First-principles data

At the MACE-MPA-0 (machine-learned potential) level, cubic Hf7Te (Fm-3m) shows a formation energy of -0.06 eV/atom.